Simulation summary

crystal, symmetry, case, functional, remark, result, measured
SSeSi, No. 24, -, PBE, -, density ρ 3.045 g/cm³; average nearest-neighbor distance ⟨dNN⟩ 2.209 angstrom; unit-cell edge length a 5.693 angstrom; lattice parameter b 5.934 angstrom; cell parameter along the c axis 8.983 angstrom; avg. distance from S to its 2 NNs 2.162 angstrom, "SSeSi (phase not stated): density = 2.67 g/cm³ (orthorhombic, shock-synthesised, X-ray density)"
Cd3S2Se, No. 164, -, LDA, -, D(E) averaged from about 0.4 eV below to about 0.4 eV above EF 0.278 states/eV per atom, -
CoNi, No. 166, -, r2SCAN+rVV10, -, magnetization M 1.24 μB/atom, "Co0.5Ni0.5 (alloy, fcc, Fm-3m): saturation moment per atom = 1.173 μB (298 K)"
wulfenite (lead molybdate), No. 88, "(0 0 1)-oriented surface, 9.0 Å film", PBEsol, -, E_vac − E_CBM 4.46 eV, -
NbCo2Al, P4/mmm, -, PBE, -, unit-cell edge length a 2.797 angstrom; cell parameter along the c axis 6.569 angstrom; density ρ 7.681 g/cm³; average nearest-neighbor distance ⟨dNN⟩ 2.523 angstrom; shortest interatomic distance 2.472 angstrom, -
AsGa3O12P2, No. 5, -, MACE-MPA-0 (machine-learned potential), -, formation enthalpy -2.08 eV per atom, -
Au3Zn(1 1 1) surface, No. 221, 11.6 Å film, PBE, -, electron work function 4.98 eV, -
Sc3In2N5, C2/m, -, PBEsol, -, unit-cell edge length a 10.56 angstrom; lattice parameter b 3.227 angstrom; cell parameter along the c axis 7.871 angstrom, -
boehmite (AlHO2), No. 36, "neutral vacancy on the H sublattice (VH), under +0.8% of biaxial strain in the (010) plane, 32-atom cell", PBE+D3, -, net spin magnetization integrated over the cell 1 μ_B; maximum spin magnetic moment on a single atom 0.632 μ_B, -
Cu2Pt, No. 139, -, LDA, doubtful: it includes the strain energy of another functional's geometry, formation enthalpy -0.09 eV per atom, -
In2GaAlN4, P3m1, "(11-20) surface, 6.7 Å film", HSE06@PBE, -, ionization potential (IP) 6.19 eV, -
lithium cuprate, No. 12, "Au incorporated on the Cu sublattice (AuCu), 1 in 5", PBEsol, doubtful, D(E) averaged from about 0.4 eV below to about 0.4 eV above EF 0.375 states/eV per atom, -
O3-potassium chromium disulfide(11-20) surface, -, 5.4 Å film, LDA, -, electron work function 3.12 eV, -
C14 Laves phase Co2Ta(10-10) surface, -, 4.1 Å film, EAM (force field), -, surface energy γ 2.33 J m⁻², -
AlB3In2N6, No. 8, -, PBE, -, electron band mass 0.32 m_0, -
AlB2-type LuB2, P6/mmm, "(11-20) surface, 9.6 Å film", rev-vdW-DF2, doubtful, D(E) averaged from about 0.2 eV below to about 0.2 eV above EF 0.422 states/eV per atom, -